DFT results

r2SCAN gives Be on Si's site next to P on Si's site in 4H-SiC (P63mc) (4H polytype, charge -1, on the Si site with 4 C at 1.88 to 1.89 Å and the Si site with 4 C at 1.89 to 1.90 Å) a Bader charge of one Si atom 3.4 Å from the defect center of 2.73 e, a Bader charge of one Si atom 3.8 Å from the defect center of 2.74 e, an avg. Bader charge (2 Si sites, 4.0 Å from defect center) of 2.73 e and an avg. Bader charge (2 Si sites, 4.4 Å from defect center) of 2.73 e.
r²SCAN on r²SCAN+rVV10 geometries gives a surface Si atom (bonded to 3 Si, and to F of the adsorbate; 2.0 Å below the adsorbate-free surface's top heavy atom) beside reacted XeF2 (split into Xe (with no bond to the surface), CH3F (with CH3 from the slab, with no bond to the surface) and F (on Si)) on (111)-oriented silicon with its outermost atoms capped 1:1 by CH3 (coverage 0.87 per nm²) (remark: other products may be lower) a ground-state partial charge on Si from Bader analysis of 0.58 e and a final-state Bader charge of Si, including the core-hole charge of -0.36 e.
r²SCAN on r²SCAN+rVV10 geometries gives a Si atom (in ClH3NSi; bonded to H, N and Cl, and to O of the surface) of the adsorbed product of the step O-SiHCl2* + NH3 → O-SiHCl(NH2)* + HCl (earlier: SiHCl3 binds at O-H and loses Cl as HCl) on α-cristobalite SiO2(101) surface with 4.9 single silanol groups per nm² (coverage 0.61 per nm²) (remark: the product may have lower forms) a ground-state partial charge on Si from Bader analysis of 2.97 e, a final-state Bader charge of Si, including the core-hole charge of 2.71 e and a Bader electron gain ΔN of the adsorbate in response to core ionization (overestimates the transferred charge) of 0.23.